Computed values

At the rev-vdW-DF2 level, SiH3CH3* dissociation to SiH2CH3* and H* on the Co/Si-terminated CoSi(100) surface with 13.7 preadsorbed Si atoms per nm² (in-plane cell area 1.17 nm²) shows a Si-H separation at the saddle point for the dissociating bond of 1.68 Å, an imaginary frequency of the transition state (magnitude, rigid slab) of 331 cm⁻¹, a Q_ads^TS (Bader, net) of -0.15 e and a ZPE correction to the forward barrier of -0.08 eV.

At the rev-vdW-DF2 level, the reaction SiH3CH2CHCH2* → SiH2CH2CHCH2* + H* on Co/Si-terminated CoSi2(110) (remark: it probably has a faster way to split; the saddle is mainly another motion than the bond's breaking) shows a Si-H separation at the saddle point for the dissociating bond of 1.52 Å, an imaginary frequency of the transition state (magnitude, rigid slab) of 24 cm⁻¹, a Q_ads^TS (Bader, net) of -0.16 e and a ZPE correction to the forward barrier of -0.03 eV.

At the rev-vdW-DF2 level, the dissociation of SiH3I* into SiH2I* and H* on the Si-terminated HfSi(210) surface (lattice parameters b < c < a) (remark: the barrier may be far too high, as the path may not begin at the reactant's lowest pose; it probably has a faster way to split) shows a Si-H separation at the saddle point for the dissociating bond of 1.98 Å, an imaginary frequency of the transition state (magnitude, rigid slab) of 343 cm⁻¹, a Q_ads^TS (Bader, net) of -0.85 e and a ZPE correction to the forward barrier of -0.07 eV.

According to rev-vdW-DF2, the reaction SiH2Cl2* → SiHCl2* + H* on Si-terminated PtSi(011) (axes b < a < c) precovered with 15.8 Si per nm² (1.58 nm² cell) (remark: the search may have missed a lower arrangement of the layer) has a Si-H separation at the saddle point for the dissociating bond of 1.64 Å, an imaginary frequency of the transition state (magnitude, rigid slab) of 54 cm⁻¹, a Q_ads^TS (Bader, net) of -0.34 e and a ZPE correction to the forward barrier of -0.07 eV.